{"formula": "Ru(0001) (clean surface)", "case": "reaction Hf(NMe2)4 → Hf(NMe2)3* + NMe2* (Hf(NMe2)4 = tetrakis(dimethylamido)hafnium) at a full inhibitor layer of aniline (bound by aniline → C6H6N* + ½ H2; 1.9 per nm²), surface cell area 1.57 nm²", "xc": "rev-vdW-DF2//r²SCAN+rVV10", "remark": "not checked against measurements", "ΔE_rxn (separated reactants → adsorbed products) [eV]": -1.01}
{"formula": "Si(110) surface with each topmost Si atom bonded to one F atom", "case": "etch step (*Si)(*SiF)SiF2 + H(g) → (*Si)SiHF2 + *SiF• (H• breaking the Si-Si chain bond; once the site has reacted with 1 F2), cell area 1.25 nm²", "xc": "r²SCAN+rVV10", "remark": "not checked against measurements", "reaction energy from separated reactants to product [eV]": -1.31}
{"formula": "H-transfer step from adsorbed CHNH to the Cu(111) surface, CHNH* → HCN* + H*", "xc": "RPBE//rev-vdW-DF2", "remark": "not checked against measurements", "energy of reaction with all species adsorbed separately [eV]": 0.12}
{"formula": "reaction Al(N(CH3)2)3* + Co(tmeda)Cl2* → Al(N(CH3)2)3Cl* + Co(tmeda)Cl* on Al/Co-terminated CoAl(110)", "case": "tmeda: tetramethylethylenediamine", "xc": "rev-vdW-DF2", "remark": "this method puts whole depositions too far uphill", "energy of reaction with all species adsorbed separately [eV]": -0.40}
{"formula": "H-terminated Si(001)-(2×1) except at the reaction site", "case": "reaction GeCl2(g) → GeCl2* (addition to dangling bonds; the Ge atom bridges the two sites) at the two atoms of one dimer (bare Ge and bare Ge), 2.36 nm² supercell", "xc": "r²SCAN+rVV10", "remark": "not checked against measurements", "reaction energy relative to the separated reactants [eV]": -1.58}
{"formula": "amorphous phase of HfO2", "case": "reaction Hf-O + H2 → Hf-H + H-O of one molecule with one Hf-O bond, single site chosen for a low-energy product: bond length 1.91 Å, Hf under attack with 6 O neighbors, departing O with 2 Hf neighbors and a bond angle of 140°", "xc": "r²SCAN on r²SCAN+rVV10 geometries", "remark": "the same calculation in r2SCAN+rVV10 missed its lab check on reaction energies; a learned potential made the glass; the search is unsure in glasses with a metal; the attacked bond doesn't fully break", "overall reaction energy from the free gas molecule and guest-free glass to the product (negative if downhill) [eV]": 0.29}
{"formula": "bare C54-TiSi2(001)", "case": "reaction MoCl5 → MoCl4* + Cl* at a full inhibitor layer of acetic acid (bound by AcOH → C2H3O2* + H*; 3.2 per nm²), 1.57 nm² cell", "xc": "r²SCAN+rVV10", "remark": "not checked against measurements; other bonds change too; the slab has a lower form", "ΔE_rxn (separated reactants → adsorbed products) [eV]": -3.16}
{"formula": "dissociation of adsorbed C2H2 into 2 adsorbed CH on the Si-terminated TaSi2(10-12) surface", "xc": "r²SCAN+rVV10//rev-vdW-DF2", "remark": "not checked against measurements", "energy of reaction with all species adsorbed separately [eV]": -0.52}
{"formula": "clean Al0.5Ga0.5N(10-10)", "case": "reaction NH3(g) → NH2* + H* (dissociative adsorption; NH2 goes to the Ga atom and H to the N atom) at two bonded surface atoms (bare Ga and bare N), 1.27 nm² cell", "xc": "rev-vdW-DF2//r²SCAN+rVV10", "remark": "not checked against measurements; one random arrangement of the alloy", "reaction energy relative to the separated reactants [eV]": -1.87}
{"formula": "elementary step BH3* + I* → BH2* + HI* on Mo(111)", "xc": "optB88-vdW//rev-vdW-DF2", "remark": "not checked against measurements", "energy of reaction with all species adsorbed separately [eV]": 2.25}
{"formula": "H-transfer step from adsorbed CH3CHCH2 to the Rh(211) surface, CH3CHCH2* → CH2CHCH2* + H*", "xc": "optB88-vdW//rev-vdW-DF2", "remark": "not checked against measurements", "energy of reaction with all species adsorbed separately [eV]": -0.43}
{"formula": "reaction SiN(CH3)2* → N(CH3)2* + Si* on Si-terminated hexagonal MoSi2(10-11)", "xc": "rev-vdW-DF2", "remark": "not checked against measurements", "energy of reaction with all species adsorbed separately [eV]": 0.02}
{"formula": "otherwise clean Al0.25Ga0.75N(10-10) surface", "case": "reaction CH3* + H* → CH4(g) (recombinative desorption) at two bonded surface atoms (Ga-CH3 and N-H), 1.29 nm² supercell", "xc": "RPBE//r²SCAN+rVV10", "remark": "not checked against measurements; one random arrangement of the alloy", "reaction energy to the separated products [eV]": 1.13, "pre-desorption reaction energy (to adsorbed products) [eV]": 1.24, "desorption energy of the gaseous product [eV]": -0.11}
{"formula": "W(110) (clean surface)", "case": "reaction Hf(NEtMe)4 → C12H31HfN4* + H* (by C-H scission; Hf(NEtMe)4 = tetrakis(ethylmethylamido)hafnium) at a full inhibitor layer of acetic acid (bound by AcOH → C2H3O2* + ½ H2; 7.4 per nm²), less one molecule per cell,, surface cell area 1.48 nm²", "xc": "rev-vdW-DF2//r²SCAN+rVV10", "remark": "not checked against measurements", "ΔE_rxn (separated reactants → adsorbed products) [eV]": 1.22}
{"formula": "the reaction CH3N(CH2)CH2* → CH3N(CH)CH2* + H* on Al/Rh-terminated RhAl(110)", "xc": "rev-vdW-DF2", "remark": "not checked against measurements", "energy of reaction with all species adsorbed separately [eV]": 0.08}
{"formula": "dissociation of adsorbed cyclo[CCCH2CHCCHCH2CH] into cyclo[CCCH2CHCCCH2CH]* and H* on Ir(111)", "xc": "r²SCAN+rVV10//rev-vdW-DF2", "remark": "not checked against measurements", "energy of reaction with all species adsorbed separately [eV]": -0.22}
{"formula": "reaction Mo(N(CH3)2)2(NH3)* → Mo(N(CH3)2)(NH3)* + N(CH3)2* on Mo/N-terminated β-Mo2N(001)", "xc": "optB88-vdW//rev-vdW-DF2", "remark": "this method puts whole depositions too far uphill", "energy of reaction with all species adsorbed separately [eV]": 0.77}
{"formula": "the reaction CH2* → CH* + H* on Al/Ir-terminated IrAl(110)", "xc": "rev-vdW-DF2", "remark": "not checked against measurements", "energy of reaction with all species adsorbed separately [eV]": -0.15}
{"formula": "clean AlN(10-10)", "case": "reaction Ga(CH3)3(g) → Ga(CH3)2* + CH3* (dissociative adsorption; Ga(CH3)2 goes to the N atom and CH3 to the Al atom) at two bonded surface atoms (bare Al and bare N), 1.23 nm² cell", "xc": "ωB97M-V//r²SCAN+rVV10", "remark": "not checked against measurements", "reaction energy relative to the separated reactants [eV]": -2.57}
{"formula": "the reaction SiHCl3* → SiCl3* + H* on Ni-terminated δ-Ni2Si(100) (axes b < a < c)", "xc": "optB88-vdW//rev-vdW-DF2", "remark": "not checked against measurements", "energy of reaction with all species adsorbed separately [eV]": -0.24}
{"formula": "conversion of Al(N(CH3)2)2 and TaBr5 into Al(N(CH3)2)2Br and TaBr4 (all adsorbed) on the aluminum-terminated (110) face of Al3Ta", "xc": "RPBE//rev-vdW-DF2", "remark": "this method puts whole depositions too far uphill", "energy of reaction with all species adsorbed separately [eV]": -1.51}
{"formula": "a-Si3N4 with 4.3 NH2/nm² and 4.3 NH/nm²", "case": "reaction N-[C3H7Cl2Si]* + MoO2Cl2 → N-MoOCl2(O[C3H7Cl2Si])* at a full inhibitor layer of trichloro(propyl)silane (bound by Si(nPr)Cl3 + H* → SiC3H7Cl2* + HCl; 2.6 per nm²), surface cell area 1.16 nm²", "xc": "HSE06-D3(BJ)//r²SCAN+rVV10", "remark": "not checked against measurements; its edge-sharing tetrahedra may be unusually reactive; one patch of a glass that a learned potential made; the slab has a lower form", "ΔE_rxn (separated reactants → adsorbed products) [eV]": -0.28}
{"formula": "a-Al2O3 (7.2 OH/nm²)", "case": "reaction Mo(CO)6 → Mo(CO)5* + CO at a full inhibitor layer of butylamine (bound by BuNH2 + OH* → C4H10N* + H2O; 3.6 per nm²), less one molecule per cell,, surface cell area 1.11 nm²", "xc": "r²SCAN+rVV10", "remark": "not checked against measurements; one patch of a glass that a learned potential made; the separated products may be too high; the slab has a lower form", "reaction energy to the fully separated products, referenced to the separated reactants [eV]": 0.70}
{"formula": "clean silicon (001) 2×1 surface under an equibiaxial in-plane strain of +1.5%", "case": "reaction As (second layer) + Si (top layer) → As (top layer) + Si (second layer) (direct exchange between the top two layers; the two bonded atoms swap places directly, with no adatom or vacancy to help), 2.44 nm² supercell", "xc": "r²SCAN+rVV10", "remark": "not checked against measurements; a bare dimer is flat rather than buckled in some state; on this stretched face a flat dimer may be lower", "reaction energy (negative = exothermic) [eV]": -0.92}